Within r²SCAN and r²SCAN+rVV10, monoclinic KSbS2 in C2/c is found to have an ε_inf of 5.31, an ionic dielectric constant of 10.0, a n of 2.31, a Δn of 0.707, a sub-bandgap reflectance of 0.156 and an optical polarizability of 16.1 Å³ per formula unit. monoclinic CsO3 in P2_1/c was studied in r²SCAN and HSE06, where its ε_inf equals 2.43, its ionic dielectric constant equals 3.69, its n equals 1.56, its Δn equals 0.217, its sub-bandgap reflectance equals 0.048 and its optical polarizability equals 6.31 Å³ per formula unit. Within r²SCAN+U and HSE06, trigonal YFeTeO6 in P-31c is found to have an ε_inf of 3.85, an ionic dielectric constant of 9.85, a n of 1.96, a Δn of 0.164, a sub-bandgap reflectance of 0.106 and an optical polarizability of 13.0 Å³ per formula unit. Within hybrid DFT (HSE06), AuF4 in Fdd2 is found to have an ε_inf of 3.92, a n of 1.98, a Δn of 0.410, a sub-bandgap reflectance of 0.108 and an optical polarizability of 8.18 Å³ per formula unit.